formula, symmetry, system, method, remark, result
monoclinic Ga2Ge2O7, #12, -, SevenNet-0 (machine-learned potential), -, bulk modulus 152 GPa
trigonal Pt8Ag(0001) slab, #162, 20.4 Å film, DFT (LDA), -, density of states within about 0.2 eV of the Fermi level 1.607 states/eV per atom
tetragonal FeIn2Se4 (iron diindium tetraselenide), #121, "(101) face, 5.1 Å film", DFT-HSE06, doubtful: this k-mesh is coarse for a metal, ionization energy 6.36 eV
Li2CdSiO4, Pmn21, "B substituting for Si, 1 in 4", PBEsol+D3(BJ), doubtful: it includes the strain energy of another functional's geometry, substitution energy 3.94 eV
Ta3AsP2, P-6m2, "Bi substituting for P, 1 in 8", SOGGA, -, substitution energy 4.29 eV
MgZr2In5, Pbam, -, DFT-r2SCAN, -, lattice constant a 6.260 Å; lattice constant b 12.55 Å; lattice constant c 4.446 Å
cubic Mg3N2 (trimagnesium dinitride), #206, "Sn substituting for Mg (Sn_Mg), 1 in 24", DFT-r2SCAN, -, substitution energy 3.69 eV
cubic ScHfIrPd, #216, "neutral Hf antisite on the Pd site (Hf_Pd), 32-atom cell, from the pure elements", DFT-HSE06, doubtful: it includes the strain energy of another functional's geometry, defect formation energy 3.71 eV
hexagonal VCu2(10-10) slab, #191, 7.2 Å film, DFT-HSE06, doubtful: it includes the strain energy of another functional's geometry, surface energy 2.35 J/m2
ScAgSn, P-6m2, "(11-20) surface, 11.7 Å film", WC, doubtful: it includes the strain energy of another functional's geometry, surface energy 1.21 J/m2
orthorhombic CuBSSe, #24, -, r²SCAN+D3(BJ), -, calculated band gap 1.82 eV
ZnIr2Sn2, P-3m1, "neutral Ir-on-Zn antisite, 30-atom cell, from the pure elements", DFT-HSE06, doubtful: it includes the strain energy of another functional's geometry, defect formation energy 1.51 eV
monoclinic TaNi4Ga(100) slab, #12, 4.2 Å film, DFT-HSE06, -, calculated band gap 0.00 eV
orthorhombic WAg(110) slab, #67, 10.3 Å film, OFR2, doubtful: it includes the strain energy of another functional's geometry, surface energy 2.01 J/m2
rhombohedral HgZn3S3Se(11-20) slab, #160, 7.8 Å film, DFT-PBEsol, -, ionization energy 5.86 eV
monoclinic RhZn2Ga, #11, -, DFT-r2SCAN, -, volume 14.0 Å³/atom